According to DFT-PBEsol, Cu substituting for W in Ba2WO5 [Pnma] (1 in 4) has a total spin magnetic moment of the cell of 1 μ_B and a largest single-site spin moment (m_max) of 0.362 μ_B.

At the DFT-HSE06 level, Mn substituting for Co in Sc3Co2Ga [P4/mmm] (1 in 8) (remark: doubtful) shows a total spin magnetic moment of the cell of 8.789 μ_B.

According to AM05, neutral V_N in C2 N2 Pb1 S2 [C2/c] (28-atom cell) has a total spin magnetic moment of the cell of 1 μ_B and a largest single-site spin moment (m_max) of 0.360 μ_B.

At the DFT-r2SCAN level, P_Se (site 2 of 9) in a sheet of Hf1 S1 Se9 Sn4 (1 in 18) (remark: doubtful) shows a total spin magnetic moment of the cell of 0.333 μ_B and a largest single-site spin moment (m_max) of 0.136 μ_B.

At the optB88-vdW level, Ge_Al in Al1 O4 W1 [C2/m] (1 in 6) shows a total spin magnetic moment of the cell of 1 μ_B and a largest single-site spin moment (m_max) of 0.310 μ_B.

According to DFT-HSE06, Ti_Mn in Mn1 O4 P1 [Pnma] (25% Ti) (remark: not the ground state) has a total spin magnetic moment of the cell of 13 μ_B and a largest single-site spin moment (m_max) of 4.550 μ_B.

At the r²SCAN+rVV10 level, vanadium on the iron site in Ca1 Fe1 Ga1 O4 [Cmcm] (1 in 6) (remark: doubtful: the moment doesn't fit the electron count, so bands are partly filled on this k-mesh) shows a total spin magnetic moment of the cell of 3.533 μ_B and a largest single-site spin moment (m_max) of 3.799 μ_B.

According to N12, Au_Ca in post-titanite CaGe2O5 (1 in 4) has a total spin magnetic moment of the cell of 1 μ_B and a largest single-site spin moment (m_max) of 0.500 μ_B.

At the DFT-HSE06 level, neutral V_Rb in Cs1 Rb1 Te1 [P4/nmm] (24-atom cell) shows a total spin magnetic moment of the cell of 1 μ_B and a largest single-site spin moment (m_max) of 0.187 μ_B.

According to DFT-r2SCAN, a neutral Zn vacancy in RbAgZnS2 [Cmme] (40-atom cell) (remark: doubtful: the moment doesn't fit the electron count, so bands are partly filled on this k-mesh) has a total spin magnetic moment of the cell of 1 μ_B and a largest single-site spin moment (m_max) of 0.077 μ_B.

According to DFT-PBEsol, Mn_W in Ca1 O4 W1 [C2/c] (1 in 4) (remark: doubtful: it relaxed to a cell whose proportions differ from the given one's by over 8%) has a total spin magnetic moment of the cell of 1 μ_B and a largest single-site spin moment (m_max) of 0.727 μ_B.

According to AM05+U, Lu_La in Ba1 La2 Mn1 S5 [I4/mcm] (1 in 8) (remark: not the ground state) has a total spin magnetic moment of the cell of 20 μ_B and a largest single-site spin moment (m_max) of 4.348 μ_B.

According to LC-ωPBE, Cd_Cr in Cr1 F5 Mn1 [C2/c] (25% Cd) has a total spin magnetic moment of the cell of 28 μ_B and a largest single-site spin moment (m_max) of 4.425 μ_B.

According to r²SCAN+D3(BJ), Br_Se (site 1 of 4) in Ga1 In7 S4 Se4 [P1] (1 in 8) (remark: doubtful: the moment doesn't fit the electron count, so bands are partly filled on this k-mesh) has a total spin magnetic moment of the cell of 0.778 μ_B and a largest single-site spin moment (m_max) of 0.061 μ_B.

At the DFT-r2SCAN level, Sb_Sn (site 1 of 2) in Br6 Li1 Na1 Sn2 [R3] (1 in 6) shows a total spin magnetic moment of the cell of 1 μ_B and a largest single-site spin moment (m_max) of 0.428 μ_B.

According to PBEsol+D3(BJ), Ge_In in a sheet of In1 S1 (1 in 18) (remark: doubtful) has a total spin magnetic moment of the cell of 0.500 μ_B and a largest single-site spin moment (m_max) of 0.089 μ_B.

At the r²SCAN+rVV10 level, neutral Ca_Co in Ca3 Co1 O6 Rh1 [R-3c] (44-atom cell) shows a total spin magnetic moment of the cell of 12.99 μ_B and a largest single-site spin moment (m_max) of 2.886 μ_B.

According to BEEF-vdW, S substituting for Br (3-fold site) in Cs3Li2Br5 [Cm] (1 in 15) has a total spin magnetic moment of the cell of 1.001 μ_B and a largest single-site spin moment (m_max) of 0.488 μ_B.

At the mBEEF level, Ga_C in C1 N2 Zn1 [C2] (1 in 8) shows a total spin magnetic moment of the cell of 1 μ_B and a largest single-site spin moment (m_max) of 0.587 μ_B.

At the DFT-PBEsol level, neutral V_Nb in Nb1 O7 Y3 [C2221] (44-atom cell) shows a total spin magnetic moment of the cell of 5 μ_B and a largest single-site spin moment (m_max) of 0.821 μ_B.

According to mBEEF, As substituting for Se (site 4 of 4) in ZrSSe [P3m1] (25% As) (remark: doubtful) has a total spin magnetic moment of the cell of 0.094 μ_B and a largest single-site spin moment (m_max) of 0.042 μ_B.

According to DFT-PBEsol, neutral V_P (site 1 of 3) in Al1 As4 Ga6 P3 [Cm] (42-atom cell) (remark: doubtful) has a total spin magnetic moment of the cell of 0.333 μ_B and a largest single-site spin moment (m_max) of 0.032 μ_B.

According to r²SCAN+rVV10, Sb substituting for Ti in tetragonal PbTiO3 [P4mm] (1 in 8) (remark: doubtful) has a total spin magnetic moment of the cell of 0.111 μ_B and a largest single-site spin moment (m_max) of 0.034 μ_B.

According to r²SCAN+D3(BJ), As_Zn in β-ZnMoO4 (1 in 4) has a total spin magnetic moment of the cell of 1 μ_B.

According to DFT-r2SCAN, Ge_O (site 2 of 5) in β-MgMoO4 (1 in 32) has a total spin magnetic moment of the cell of 2 μ_B.

According to PBEsol+D3(BJ), B_Sn in cubic BaSnO3 [Pm-3m] (1 in 8) (remark: doubtful) has a total spin magnetic moment of the cell of 0.001 μ_B and a largest single-site spin moment (m_max) of 0.000 μ_B.

According to LDA+U, vanadium on the molybdenum site in Ca1 Mo2 O4 [Imma] (1 in 8) (remark: doubtful: the moment doesn't fit the electron count, so bands are partly filled on this k-mesh) has a total spin magnetic moment of the cell of 0.638 μ_B and a largest single-site spin moment (m_max) of 1.822 μ_B.

At the DFT-PBEsol level, Ta substituting for Li in ferroelectric LiNbO3 [R3c] (1 in 14) (remark: doubtful: the moment doesn't fit the electron count, so bands are partly filled on this k-mesh) shows a total spin magnetic moment of the cell of 1.485 μ_B and a largest single-site spin moment (m_max) of 0.083 μ_B.

According to DFT-PBEsol, Sb substituting for Hf (4-fold site) in HfZrS3Te [P2/m] (1 in 4) (remark: doubtful) has a total spin magnetic moment of the cell of 0.000 μ_B and a largest single-site spin moment (m_max) of 0.000 μ_B.

At the optB88-vdW level, neutral V_Mn in Ag1 Mn1 O2 [C2/m] (36-atom cell) (remark: not the ground state; doubtful: the moment doesn't fit the electron count, so bands are partly filled on this k-mesh) shows a total spin magnetic moment of the cell of 28.01 μ_B and a largest single-site spin moment (m_max) of 3.641 μ_B.

At the DFT-r2SCAN level, Pd_Rh in Ag1 F4 Rh1 [Cmmm] (12.5% Pd) shows a total spin magnetic moment of the cell of 1 μ_B and a largest single-site spin moment (m_max) of 0.813 μ_B.

According to BEEF-vdW, Ni substituting for Sb in Sb2Se2Te [R-3m] (1 in 26) has a total spin magnetic moment of the cell of 1.002 μ_B and a largest single-site spin moment (m_max) of 0.612 μ_B.